Computed values

rev-vdW-DF2 predicts that the reaction (CH3)2NNH2* → N(CH3)2* + NH2* on Ir(111) precovered with 1.9 (MeCp) per nm² (1.61 nm² cell) (remark: this method missed its lab check on clean surfaces' barriers; the clean surface's cell may differ in width) has an energy of the transition state less that on the clean surface, both relative to the gas of 0.58 eV. optB88-vdW//rev-vdW-DF2 gives the reaction SiH3CH3* → SiH2CH3* + H* on Co/Si-terminated CoSi(100) precovered with 2.6 acac per nm² (1.56 nm² cell, acac: acetylacetonate) (remark: the same calculation in rev-vdW-DF2 missed its lab check on clean surfaces' barriers; it binds differently on the clean surface; the clean surface's cell may differ in width; the top lies below the separated reactants or products) an energy of the transition state less that on the clean surface, both relative to the gas of 0.55 eV. r2SCAN+rVV10//rev-vdW-DF2 gives the reaction Ti(CH3)2Cp2* → Ti(CH3)2(Cp)* + (Cp)* on Si-terminated C54-TiSi2(111) precovered with 5.5 I per nm² (1.82 nm² cell) (remark: the same calculation in rev-vdW-DF2 missed its lab check on clean surfaces' barriers; DFT didn't follow the whole path; it binds differently on the clean surface) an energy of the transition state less that on the clean surface, both relative to the gas of 0.25 eV. RPBE//rev-vdW-DF2 gives the reaction Si2H6* → SiH3SiH2* + H* on Si-terminated Mo3Si(110) precovered with 7.4 Br per nm² (1.35 nm² cell) (remark: the layer rearranges into a higher form than its reference, and a lower one may exist; it binds differently on the clean surface) an energy of the transition state less that on the clean surface, both relative to the gas of 2.52 eV. optB88-vdW//rev-vdW-DF2 predicts that the reaction Si2H6* → 2 SiH3* on Ni-terminated δ-Ni2Si(100) (axes b < a < c) precovered with 5.7 Cl per nm² (1.05 nm² cell) (remark: the same calculation in rev-vdW-DF2 missed its lab check on clean surfaces' barriers; a lower path, on which other bonds change too, may exist; the clean surface was searched harder than the layer) has an energy of the transition state less that on the clean surface, both relative to the gas of 1.76 eV. RPBE//rev-vdW-DF2 gives the reaction Al(CH3)3* → Al(CH3)2* + CH3* on Al/Ni-terminated NiAl(110) precovered with 1.2 dmap per nm² (1.64 nm² cell, dmap: 1-dimethylamino-2-propoxide) (remark: counts from the reactant's rearranged layer; the top may be too high, as its layer is in a higher form than the reactant's; the search may have missed a lower arrangement of the layer; it binds differently on the clean surface; the clean surface's cell may differ in width) an energy of the transition state less that on the clean surface, both relative to the gas of 0.54 eV. rev-vdW-DF2 gives the surface reaction CH3OH(ads) → CH3O(ads) + H(ads) on Cp-covered Ru(0001) (1.9 Cp nm⁻²) (1.59 nm² of surface per periodic cell) (remark: this method missed its lab check on clean surfaces' barriers; the clean surface's cell may differ in width) an energy of the transition state less that on the clean surface, both relative to the gas of -0.09 eV. RPBE//rev-vdW-DF2 predicts that the Langmuir–Hinshelwood step CH3OH* + I* → CH3O* + HI* on the (321) surface of Mo precovered with 5.4 I per nm² (1.11 nm² of surface per periodic cell) (remark: it binds differently on the clean surface) has an energy of the transition state less that on the clean surface, both relative to the gas of 1.99 eV. optB88-vdW//rev-vdW-DF2 predicts that the reaction Ru(dmbd)(CO)3* → Ru(CH3C(CH2)C(CH2)CH2)(CO)3* + H* on Al-terminated RuAl(100) precovered with 1.9 CH3CH(CH2)CH3 per nm² (1.61 nm² cell, dmbd: 2,3-dimethylbutadiene) (remark: the same calculation in rev-vdW-DF2 missed its lab check on clean surfaces' barriers; DFT didn't follow the whole path; it binds differently on the clean surface) has an energy of the transition state less that on the clean surface, both relative to the gas of 0.32 eV. r2SCAN+rVV10//rev-vdW-DF2 predicts that the elementary step Al(CH3)3* → Al(CH3)2* + CH3* over the Al termination of Al3Ta(110) covered by an additional 17.2 Al atoms per nm² (1.4 nm² of surface per periodic cell) (remark: the same calculation in rev-vdW-DF2 missed its lab check on clean surfaces' barriers; the surface itself rearranges; the clean surface was searched harder than the layer; it binds differently on the clean surface; the clean surface's value is doubtful) has an energy of the transition state less that on the clean surface, both relative to the gas of 0.60 eV. rev-vdW-DF2 predicts that the surface reaction Si2H6* → SiH3SiH2* + H* on silicon-terminated NbSi2(10-12) precovered with 7.8 CH3/nm² (1.53 nm² of surface per periodic cell) (remark: this method missed its lab check on clean surfaces' barriers; the surface itself rearranges; the layer rearranges into a higher form than its reference, and a lower one may exist; may include a further rebuilding of the surface; only an estimate, as no saddle converged; it binds differently on the clean surface) has an energy of the transition state less that on the clean surface, both relative to the gas of 0.88 eV. RPBE//rev-vdW-DF2 gives the reaction SiH2I2* → SiHI2* + H* on Si-terminated MnP-type RhSi(011) (axes b < a < c) precovered with 12.6 Si per nm² (1.58 nm² cell) (remark: the search may have missed a lower arrangement of the layer; it binds differently on the clean surface; the clean surface's value is doubtful) an energy of the transition state less that on the clean surface, both relative to the gas of 0.54 eV.